crystal, space group, system, theory, result
GeSc2Te4, I-4m2, "(100) surface, 8.9 Å film", DFT-PBEsol, computed band gap 0.57 eV
SbTe, P-3m1, -, r²SCAN+D3(BJ), computed HOMO-LUMO gap 0.051 eV